Simulation summary

When the (010) surface plane of ordered YSc₀.₅Al₀.₅N₂ in C2/m (6.5 Å film) is calculated with DFT-PBEsol (remark: doubtful: the cells may differ in a second way, such as a distortion that only some of them made, so their differences needn't come from the stated change), the ionization energy is 3.03 eV.